We ran r²SCAN on Al₂Ni₄La₃ [C2/m] and found that its nearest neighbours (Ni–Al) is 2.43 Å and its nearest neighbours (La–Ni) is 2.86 Å. We ran r2SCAN+U on Cu₃Fe₄CmO₁₂ [Im-3] and found that its volume is 10 Å³/atom. When CuRhCoTi [Pmmm] is calculated with r²SCAN, the bulk modulus is 192 GPa. We ran r²SCAN on InNb₂B [R-3m] and found that its nearest neighbours (Nb–B) is 2.24 Å and its nearest neighbours (Nb–In) is 3.06 Å.